Simulation summary

[optB88-vdW] Zr2S3 [C2/m]: DOS within ~0.4 eV of EF = 0.425 states/eV per atom
[HSE] C2 N3 Ta4 W1 [Cm], neutral Ta vacancy (V_Ta) (next to 3 C and 3 N), 30 atoms per supercell: DOS within ~0.4 eV of EF = 0.216 states/eV per atom
[r²SCAN] hexagonal Laves phase HfFe2: DOS within ~0.4 eV of EF = 0.513 states/eV per atom, spin polarisation in the vicinity of the Fermi level = -2.09 %, largest atomic spin magnetic moment = 2.321 μ_B
[rMS-RPBEl] Si2 Ti1 [P3212], Ga-for-Ti substitution (Ga_Ti), site fraction 1/9: DOS within ~0.4 eV of EF = 0.378 states/eV per atom
[mBEEF] Au2 Ge2 La1 [I4/mmm]: DOS within ~0.4 eV of EF = 0.289 states/eV per atom
[DFT-LDA] Ca3CuIn3Si2 [P31m], neutral Si-on-In antisite, 27-atom cell: DOS within ~0.4 eV of EF = 0.310 states/eV per atom
[HSE] Si3 Ti2 V1 [Amm2], neutral Si-on-Ti antisite defect (Si_Ti) (site 1 of 2), 36 atoms per supercell: DOS within ~0.4 eV of EF = 0.357 states/eV per atom
[DFT-LDA] N1 Sc1 Zn1 Zr2 [P4/mmm], neutral O in an interstitial position (O_i), 30 atoms per supercell: DOS within ~0.4 eV of EF = 0.547 states/eV per atom
[r²SCAN] Ag3Cu [P4/mmm] (remark: doubtful): DOS within ~0.4 eV of EF = 0.285 states/eV per atom
[HSE] Ni4 Rh1 Ta1 [F-43m], neutral Ta-on-Ni antisite defect (Ta_Ni), 24 atoms per supercell: DOS within ~0.4 eV of EF = 0.499 states/eV per atom
[HSE12] ZrCuGaGe [P4/nmm]: DOS within ~0.4 eV of EF = 0.375 states/eV per atom
[r²SCAN] Cu4 Sc1 Sn1 [F-43m]: DOS within ~0.4 eV of EF = 0.554 states/eV per atom
[r2SCAN+SOC] Al2 Cu1 Ni1 [Fm-3m], Li-for-Cu substitution (Li_Cu), site fraction 1/8: DOS within ~0.4 eV of EF = 0.223 states/eV per atom
[TASK] Ca1 Ni1 Rh1 Si2 [I-4m2], neutral O in an interstitial position (O_i), 25 atoms per supercell: DOS within ~0.4 eV of EF = 0.447 states/eV per atom
[WC] Al5 Co4 Cu1 [P4/mmm], Sn-for-Al substitution (Sn_Al) (site 1 of 3), x_Sn = 20%: DOS within ~0.4 eV of EF = 0.528 states/eV per atom
[rev-vdW-DF2] HfTi3C2Si2 [Pm], neutral Si vacancy (10-fold site), 32-atom cell: DOS within ~0.4 eV of EF = 0.462 states/eV per atom
[r²SCAN] Fe2 Ga1 Ir4 Pd2 Ti4 Zn3 [Fmm2]: DOS within ~0.4 eV of EF = 0.276 states/eV per atom, enthalpy of mixing ΔH_mix from the P-4m2 end members Ti2FeIr2PdZn2 and Ti2FeIr2PdGa2 = -9.355 meV/atom
[r2SCAN+SOC] As1 Cu1 Se1 [Pnma], Si-for-As substitution (Si_As), site fraction 1/8: DOS within ~0.4 eV of EF = 0.191 states/eV per atom
[DFT-LDA] Ag8 Ir1 Pt15 Zr8 [I-4m2]: DOS within ~0.4 eV of EF = 0.371 states/eV per atom
[r²SCAN] ordered TaW0.5Mo0.5 [F-43m]: DOS within ~0.4 eV of EF = 0.716 states/eV per atom
[GGA-PBEsol] Ir3 Si1 [I4/mcm], Pb-for-Si substitution (Pb_Si), site fraction 1/8: DOS within ~0.4 eV of EF = 0.606 states/eV per atom
[HSEsol] Zr5BSn3 [P63/mcm], In substituting for Sn, 1 in 12: DOS within ~0.4 eV of EF = 0.513 states/eV per atom
[HSE] Al6 Ca1 Ir1 [P4/mmm]: DOS within ~0.4 eV of EF = 0.297 states/eV per atom
[r²SCAN] Al4 Co4 Ru1 Si1 [Amm2]: DOS within ~0.4 eV of EF = 0.361 states/eV per atom
[r²SCAN] Ag1 Au4 Nb1 [P4/mmm], neutral Au vacancy (V_Au) (next to 8 Au and 4 Nb), 24 atoms per supercell: DOS within ~0.4 eV of EF = 0.503 states/eV per atom
[HSE] Pt5 Sn1 [C2/m], neutral Pt vacancy (V_Pt) (site 3 of 3), 36 atoms per supercell: DOS within ~0.4 eV of EF = 0.551 states/eV per atom
[GFN1-xTB (tight binding)] Nb1 Se6 Zr2, As-for-Se substitution (As_Se) (next to 1 Nb and 2 Zr) in a sheet, site fraction 1/18 (remark: doubtful: the cells may differ in a second way, such as a distortion that only some of them made, so their differences needn't come from the stated change): DOS within ~0.4 eV of EF = 0.671 states/eV per atom
[HSE] Ta4Ir5 [I4/mmm], Cu substituting for Ir (next to 6 Ir and 6 Ta), 1 in 15: DOS within ~0.4 eV of EF = 0.470 states/eV per atom
[HSE] Au2 Bi1 Cu2 Sn1 [I4mm], Zn-for-Au substitution (Zn_Au) (next to 1 Au, 4 Bi, 4 Cu and 1 Sn), site fraction 1/10: DOS within ~0.4 eV of EF = 0.299 states/eV per atom
[r2SCAN+D3(BJ)] ordered Ta0.5Nb0.5SnS2Se2 [P-1]: DOS within ~0.4 eV of EF = 0.340 states/eV per atom
[GGA-PBEsol] Al9 Nb1 Ta1 W1 [Fmm2], Zn-for-Al substitution (Zn_Al) (next to 8 Al, 2 Nb, 1 Ta and 1 W), site fraction 1/27: DOS within ~0.4 eV of EF = 0.282 states/eV per atom
[r²SCAN] Ga2 Hf2 Ti1 [P4/mbm], Si-for-Ga substitution (Si_Ga), site fraction 1/12: DOS within ~0.4 eV of EF = 0.596 states/eV per atom, spin polarisation in the vicinity of the Fermi level = -5.10 %, M_tot per cell = 12.32 μ_B, largest atomic spin magnetic moment = 1.174 μ_B